Q: What does PET-MAD-S 1.6 (machine-learned potential) give for tetragonal InAgCa2 (P4/mmm) (remark: without LO-TO splitting)?
A: The maximum zone-center phonon frequency (no LO-TO splitting) is 175 1/cm.

Task: estimate the r²SCAN result for tetragonal Bi2SnMg (I-42d) (remark: without LO-TO splitting).
Answer: maximum zone-center phonon frequency (no LO-TO splitting) 234 1/cm